We ran harmonic transition-state theory on RPBE//rev-vdW-DF2 on the reaction Si2H6* → 2 SiH3* on Co/Si-terminated CoSi(100) precovered with 1.9 (EtCp) per nm² (1.56 nm² cell) (remark: it may split as it lands; the barrier may be too high, as the path starts above the reactants' lowest state; a lower path, on which other bonds change too, may exist) and found that its log10 of the rate constant of the forward reaction in s⁻¹ at 200 °C is 2.1, its log10 of the rate constant of the forward reaction in s⁻¹ at 300 °C is 4.0 and its log10 of the rate constant of the forward reaction in s⁻¹ at 400 °C is 5.2. When a free-standing 1.12 nm thick (101) film of CuAl2 (space group I4/mcm) (18 atomic layers, both faces Al-terminated and cut 0.34 Å above the next Cu layer, with 4.3 N atoms/nm² adsorbed in an ordered layer on the top face, 300 K, current along [1-1-1]) is calculated with DFT-r2SCAN (remark: not checked against measurements; partly reconstructed from the ideal cut), the width-normalized ballistic conductance at ΔEF = -0.2 eV is 6.15 G₀/nm, the width-normalized ballistic conductance at ΔEF = -0.1 eV is 5.67 G₀/nm, the width-normalized ballistic conductance at ΔEF = +0.1 eV is 5.66 G₀/nm and the width-normalized ballistic conductance at ΔEF = +0.2 eV is 5.79 G₀/nm. We ran r2SCAN on HSE06 geometries on As on Si's site next to Si on C's site in 4H-SiC (space group P63mc) (4H polytype, charge 0, spin 1/2, on the hexagonal site of C and the quasi-cubic site of Si, about Cs symmetry, nucleus: Si with 4 C at 1.86 to 1.89 Å, 2.81 Å from the atom with the most spin, mean of 2 alike) (remark: this charge is never the stable one) and found that its N↑ − N↓ in the atom's Voronoi cell is 0.022 electrons. We ran rev-vdW-DF2 on Ir(acac)(CO)2* → Ir(CH3C(O)CC(CH3)O)(CO)2* + H* on Ir(211) with 7.7 preadsorbed O atoms per nm² (1.82 nm² cell, acac: acetylacetonate) and found that its carbon-hydrogen distance in the activated complex (bond being broken) is 1.51 Å, its imaginary frequency of the transition state (magnitude, rigid slab) is 766 cm-1, its Bader charge on the adsorbate in the transition state (net) is 0.17 e and its ΔE_ZPE‡ for the forward reaction is -0.16 eV. We ran r2SCAN molecular dynamics on the recoil ejection of In from the surface of rearranged form of amorphous InGaZnO4 with OH (kick along the outward normal to the In atom, which has 6 In-O bonds to the surface and lies 2.19 Å below the highest atom, 1.16 nm² cell at 0 K, one trajectory after a recoil of 10.3 eV, the departing fragment being the kicked atoms with any ligands that hung on them, less any that have broken away) (remark: may be off, as the trajectory didn't conserve energy well; a learned potential made the glass) and found that its m_sph of the departing fragment at t = 181.18 fs is 0.00 μB, its m_sph of the departing fragment at t = 238.18 fs is 0.00 μB and its m_sph of the departing fragment at t = 289.18 fs is 0.00 μB. When 2L WSSe (SeWS–SWSe, AbA BcB stacking) (at -4% biaxial strain, sites lettered from the bottom, anions in capitals) is calculated with rev-vdW-DF2 (remark: not checked against measurements), the ΔV (top vacuum − bottom vacuum) is -59.4 mV, the ω_shear (rigid layers) is 15.8 cm-1, the rigid-layer compressional mode frequency is 26.9 cm-1, the valence-band splitting Δv(K) between the two highest bands is 62 meV and the ⟨φ⟩_top − ⟨φ⟩_bottom (layer averages of the electrostatic potential at the atoms) is -57.6 mV. When the reactant complex of the gas-phase abstraction Nb(CH3)3Cl2 + NH2 → Nb(CH2)(CH3)2Cl2 + NH3 (doublet) is calculated with ωB97X-D3(BJ), the C–H distance (bond broken in the reaction) is 1.10 Å, the MBO of the C–H bond that breaks in the reaction is 0.94, the N-H bond distance (bond that forms during the reaction) is 2.66 Å and the Mayer bond order for the nitrogen–hydrogen bond established in the course of the reaction is 0.00. We ran ωB97M-V/SMD//B3LYP-D4 on the aqueous cleavage of the Si-O bond of SiF3-OZr(OH)3 (a cluster model of a silicate of Zr) by water (helped by H3PO4) (3 further explicit waters, etchant at 1 mol/L, associative path) (remark: this method missed its lab check; includes the metal's uptake of water; the metal may hold too few waters; forms with a further bridge, which can be much lower, were left out) and found that its electronic energy of the exit-channel complex relative to the separated-reactant asymptote is -128.6 kJ/mol. We ran r2SCAN+rVV10 on the band of the rock of CH3 bonded to N (the 2nd highest in wavenumber of 4 such; one mode per cell) at the reacting site after the step SiMe3(NMe2) → SiMe3* + NMe2* on bare α-quartz SiO2(0001) with a siloxane-bridged termination (1.4 nm² cell) (remark: the product may have lower forms) and found that its relative contribution of the named vibration to the band is 80 %. When the dissociation of adsorbed CO2 into adsorbed CO and O on the Si/Ti-terminated Ti5Si3(0001) surface is calculated with optB88-vdW//rev-vdW-DF2 (remark: the same calculation in rev-vdW-DF2 missed its lab check; the program warned about an electronic state; the saddle is mainly another motion than the bond's breaking), the forward activation barrier from the adsorbed reactant is 0.49 eV and the energy of the activated complex relative to the reactant in the gas phase is -1.76 eV. When the W-Si pair (WHf–SiHf) in monoclinic hafnium dioxide (charge +1, spin 1/2, about C1 symmetry, nucleus: Hf with 7 O at 2.04 to 2.25 Å, 3.42 Å from the atom with the most spin) is calculated with DD-PBE0 on HSE06 geometries (remark: hardly checked against measurements for such a metal; the isotropic part lacks core polarization), the isotropic hyperfine coupling constant of ¹⁷⁷Hf is 14.1 MHz and the ¹⁷⁷Hf anisotropic hyperfine parameter b (A∥ = a + 2b) is 0.44 MHz. We ran r2SCAN+rVV10//rev-vdW-DF2 on Rh(acac)(cod) adsorbed on Rh(111) precovered with 7.6 O per nm² (1.57 nm² cell, acac: acetylacetonate, cod: 1,5-cyclooctadiene) (remark: the same calculation in rev-vdW-DF2 missed its lab check on clean surfaces; the layer rearranges into a higher form than its reference, and a lower one may exist; the layer has a lower arrangement that the search missed; the search may have missed a lower arrangement of the layer; the slab's lower magnetic state isn't used) and found that its energy of adsorption (negative = exothermic) is -2.30 eV and its coverage-induced change in adsorption energy from the clean surface (positive if weaker) is 1.08 eV. We ran HISS + one-dimensional multiphonon theory with HSE06 coupling on C replacing Al (CAl) in corundum (aluminium oxide) (net spin 1 μB at charge 0 and 0 μB at charge -1) (remark: it has rearranged away from the named sites; depends on where the coupling is taken; such values missed their lab check badly, and real capture can be far faster) and found that its direct non-radiative multiphonon capture cross-section for electrons at room temperature, defect initially in charge state 0 is 3.2e-15 cm². When an O atom (bonded to 1 In and 2 Ga; 2.91 Å from the defect) at an O vacancy with one H 3.4 Å away (charge +1; as H on metal; the missing O was bonded to 1 In and 3 Ga; the metals nearest to the vacant site are Ga at 1.8 Å, Ga at 2.0 Å, Ga at 2.2 Å, In at 2.7 Å and Ga at 3.3 Å) in amorphous ternary oxide containing indium and gallium in a mole ratio of 1 to 2 is calculated with DFT-r2SCAN (remark: such values missed their lab check; a learned potential made the glass), the ¹⁷O QCC (C_Q) is 6.26 MHz and the quadrupole asymmetry parameter η is 0.25. We ran harmonic transition-state theory on RPBE//rev-vdW-DF2 on the reaction TaH(NH3)Cp2* → TaH(NH2)Cp2* + H* on N-terminated ε-TaN(10-11) (remark: an adsorbate's ring lies on the surface, and has nearly left its metal) and found that its log10 of the rate constant of the forward reaction in s⁻¹ at 200 °C is 8.8, its log10 of the rate constant of the forward reaction in s⁻¹ at 300 °C is 9.5, its log10 of the rate constant of the forward reaction in s⁻¹ at 400 °C is 10.0 and its base-10 logarithm of the per-site reverse rate constant in s⁻¹ at 300 °C and unit coverages is -0.8. We ran r2SCAN with semicore states on a Zn atom (bonded to 4 O at 1.87 to 2.11 Å) in amorphous mixed oxide of indium, gallium and zinc in the atomic proportions 2:3:1 (defect-free, quenched sample 4) (remark: such values missed their lab check; a learned potential made the glass) and found that its electric quadrupole interaction constant C_Q(⁶⁷Zn) is 28.8 MHz. We ran DD-r2SCAN on Fe replacing Sn (FeSn) in rutile tin(IV) oxide (net spin 3 μB at charge +1 and 4 μB at charge 0) (remark: from an extrapolated curve; such barriers missed their lab check, and real ones can be far lower) and found that its classical activation energy for electron capture at charge +1, from the CC diagram is 1.26 eV and its classical hole capture barrier at charge 0 from the configuration coordinate diagram is 0.00 eV. We ran PBEsol at r2SCAN's lattice on Si on Al's site next to interstitial N in wurtzite AlN (space group P63mc) (charge 0, Cs symmetry) and found that its d(N–N) at the defect is 1.468 Å and its shortest Si–N bond length at the defect is 1.661 Å. We ran DFT-HSE06 on an H atom in an interstitial position near the boundary between orthorhombic Hf0.5Zr0.5O2(100) and amorphous Al2O3 (1.4 Å into the orthorhombic Hf0.5Zr0.5O2 from interface 1, bonded to 1 O + 1 Zr at charge +1, bonded to 2 Hf + 1 Zr at charge -2) (remark: one site in one model; a metastable level; the H stays a proton, with its electrons on the stack's own atoms; this method missed its lab check; includes rebonding) and found that its Franck–Condon level for the -1 → 0 charge change, measured up from the VBM of orthorhombic Hf0.5Zr0.5O2 is 0.67 eV, its reorganisation energy released in charge state 0 after vertical charge transition from -1 is 2.05 eV and its ΔQ = (Σ mi ΔR_i²)^½ between charge states 0 and -1 is 9.1 amu^½ Å. We ran r2SCAN+rVV10 on tetragonal Al:ZrO2 (space group P42/nmc) with 6.25% Al on the cation sublattice, 1.56% compensating vacancies on the O sublattice and sequential dopant filling of adjacent cation layers perpendicular to the polar phase's c axis (stress-free, Zr30Al2O63 cell) (remark: this method missed its lab check) and found that its tr(ε^S)/3 (static, relative) is 40.3, its smallest principal static relative permittivity, strain-clamped is 19.6, its second-largest principal static permittivity at constant strain is 47.6 and its maximum principal value of the clamped static dielectric tensor (constant strain) is 53.7. When the gas-phase protolysis Si(CH3)4 + HI → SiI(CH3)3 + CH4 is calculated with transition-state theory with Eckart tunneling on CCSD(T)//ωB97X-D3(BJ) (remark: the same calculation in ωB97M-V missed its lab check on rates; its basis overbinds saddles with such heavy atoms, so the barrier is probably too low), the log₁₀[k∞(100 °C)/(cm³ molec⁻¹ s⁻¹)] is -33.3, the log₁₀[k∞(200 °C)/(cm³ molec⁻¹ s⁻¹)] is -28.9, the log₁₀[k∞(300 °C)/(cm³ molec⁻¹ s⁻¹)] is -26.0 and the log₁₀[k∞(400 °C)/(cm³ molec⁻¹ s⁻¹)] is -24.0. When vacancy-assisted Sn migration in hexagonal rhenium (Re) (space group P63/mmc) (on Re's site, paired with a vacancy of Re) is calculated with optB86b-vdW on r2SCAN geometries (remark: the same calculation in r2SCAN missed its lab check on differences between solutes), the Q with thermal equilibrium vacancies is 4.73 eV and the diffusion activation energy at constant vacancy concentration is 1.40 eV. We ran DFT-HSE06 on substitutional N on the O site in amorphous Ga-Zn-O (Ga:Zn = 1:1) (mean over 3 sites with 1 Ga + 3 Zn around the replaced O) (remark: a learned potential made the glass; not checked against measurements, and a related check on crystals missed) and found that its energy change on filling the oxygen vacancy from ½N2 (charge 0 before and -1 after, Fermi level at the conduction band edge, negative if favourable) is -0.36 eV and its energy change on filling the oxygen vacancy from ½N2 (charge +2 before and -1 after, Fermi level at the conduction band edge, negative if favourable) is -1.42 eV. We ran r2SCAN+rVV10 on one O atom on free-standing monolayer h-BN with a 21.8° tilt boundary of pentagons and heptagons, with B-B bonds (the relaxed defect's two sides differ, and one is called the upper, at the transition state for passing through) (remark: bonds of the sheet break open) and found that its total magnetization is 0.00 μB.